LiBeSi3N5 (space group P21)
functional: r2SCAN
formation energy from the elements: -1.32 eV per atom

ZnTe:P,S ([P] = 10^19.1 cm⁻³, [S] = 10^20.7 cm⁻³) grown at 1000 °C with anion share 0.5
functional: HSE (33% exact exchange) defect energies in mass action
log₁₀(p/cm⁻³): 19.10
compensating charge density (log10 of the value in cm⁻³): 15.55
dopant supersaturation: -0.101 eV